When TeAs2 (P-3m1, trigonal) (uniaxial [1-100] strain of +1.5%) is calculated with SCAN+rVV10, the energy relative to the unstrained cell is 1.312 meV/atom and the uniaxial stress, positive in tension is 1.176 GPa.
When TiPt8 (I4/mmm, tetragonal) (uniaxial [001] strain of +1%) is calculated with GFN1-xTB (tight binding), the energy relative to the unstrained cell is 0.350 meV/atom and the uniaxial stress, positive in tension is 0.675 GPa.